Computed values

LDA predicts that Ta₄ZrVN₆ [P6̄] has a V/N of 10.9 Å3/atom.
optB86b-vdW predicts that TaNbCo4Al6 [I4/mmm] has a V/N of 13.1 Å3/atom.
MACE-MPA-0 (machine-learned potential) gives Pd₃Al [Pm3̄m] a V/N of 15.0 Å3/atom.
MACE-MPA-0 (machine-learned potential) predicts that Mg₃Sc₂Ru [P4/mmm] has a V/N of 21.3 Å3/atom.
PET-OMAD-S (machine-learned potential) predicts that Ba₂CuZnAl₂ [P6̄m2] has a V/N of 27.9 Å3/atom.
r2SCAN-L predicts that Mg2SnSiN4 [I-42m] has a V/N of 12.1 Å3/atom.
HSE06 predicts that Ba₂AgCu [R3m] has a V/N of 40.3 Å3/atom.
GAM predicts that ordered ScCuSTe₀.₅Se₀.₅ [Cm] has a V/N of 22.4 Å3/atom.